Crystal & Space group & System & Theory & Remark & Result \\
\hline
In-Zn-O in the amorphous phase (In:Zn at. ratio 1:5) & - & O atom (bonded to 1 In and 3 Zn; 2.88 Å from the defect) at interstitial H (charge -1; as a hydroxyl; nearest metals Zn at 2.3 Å, Zn at 2.5 Å, Zn at 2.5 Å, Zn at 2.5 Å and In at 2.8 Å) & r2SCAN meta-GGA & such values missed their lab check; a learned potential made the glass; it may ionize in a larger cell; metals trap two of the electrons, and in HSE06 such forms are almost never as stable as charge +1; includes a lasting rearrangement of the glass; the sign means little, as η is near 1 & ¹⁷O quadrupole coupling constant (C_Q) 2.43 MHz; quadrupolar asymmetry parameter η_Q 0.99 \\
monoclinic ZrO2 & P21/c & Cl on O's site next to Ga on Zr's site, charge 0, on the O site with 3 Zr at 2.05 to 2.16 Å & r2SCAN meta-GGA & - & average Bader charge of 2 O atoms 2.1 Å from the defect center -1.30 e; Bader charge on a single O atom at 2.3 Å from the defect centre -1.35 e; Bader charge on a single O atom at 2.5 Å from the defect centre -1.34 e; Bader charge on a single O atom at 2.7 Å from the defect centre -1.30 e; Bader charge on a single O atom at 3.0 Å from the defect centre -1.35 e; average Bader charge of 2 Zr atoms 3.2 Å from the defect center 2.65 e \\
the gas-phase ligand exchange Pt(CH3)F5 + Al(CH3)3 → Pt(CH3)2F4 + Al(CH3)2F & - & - & transition-state theory with Eckart tunneling on ωB97M-V//ωB97X-D3(BJ) & not checked against measurements; in ωB97M-V at 300 °C it's limited by collisions, so only an upper bound; a species has a lower, rearranged form; a lower saddle may exist; needs a change of spin, so may be far slower; overstated, as the saddle lies below the reactants; the pair may be trapped as a complex; a path in another spin may be far faster; strong spin-orbit coupling is left out; a species is a high-lying triplet, not what would really form & log_10 P_r (reaction probability per collision, triplet path, HPL, 100 °C) 0.0; log_10 P_r (reaction probability per collision, triplet path, HPL, 200 °C) 0.0; log_10 P_r (reaction probability per collision, triplet path, HPL, 300 °C) 0.0; log_10 P_r (reaction probability per collision, triplet path, HPL, 400 °C) 0.0 \\
MoCl5 adsorbed on hydroxylated monoclinic HfO2(001), with 7.6 bridging OH per nm² & - & coverage 0.95 per nm², reacted: split into MoCl4 (on Hf and O) and Cl (on Hf), 1 Mo-Cl bond opened & ωB97M-V//r2SCAN+rVV10 & not checked against measurements; other products may be lower & reactive adsorption energy E_ads vs. gas-phase adsorbate (more negative = stronger binding) -2.74 eV \\
solid Ir(C9H15O2)3 (C9H15O2 has SMILES CCCCC(C(C)=O)=C(C)[O-]) & - & molecular solid, P-1, 2 f.u. per primitive cell, assumed isostructural with the cobalt analogue & rev-vdW-DF2 & - & mass density 1.618 g/cc \\
β-trisilicon tetranitride & - & rhodium at an interstitial site, charge +2, spin 1/2, about Ci symmetry, nucleus: Si with 4 N at 1.70 to 1.78 Å, 2.81 Å from the atom with the most spin, mean of 2 alike & r2SCAN on HSE06 geometries & the isotropic part lacks core polarization & A_iso(²⁹Si) -0.58 MHz; ²⁹Si dipolar hyperfine coupling T (A∥ = a_iso + 2T) -0.72 MHz \\
gas-phase reaction MoCl5(hmds) + e⁻ → MoCl5 + hmds⁻ & - & hmds: bis(trimethylsilyl)amido & B2GP-PLYP-D3(BJ)//ωB97X-D3(BJ) & not checked against measurements & 0 K thermochemical threshold energy -0.46 eV \\
wurtzite aluminium nitride & P6_3mc, No. 186 & defect pair of zinc substituting for aluminum and hafnium substituting for aluminum, charge +1, spin 1/2, about Cs symmetry, nucleus: N with 3 Al at 1.90 Å and 1 Zn at 2.19 Å, with the most spin & r2SCAN on HSE06 geometries & in a test radical the isotropic part was over 25% off the all-electron value & isotropic part of the nitrogen-14 hyperfine tensor 31.3 MHz; ¹⁴N anisotropic hyperfine constant b (A∥ = a + 2b) 25.7 MHz \\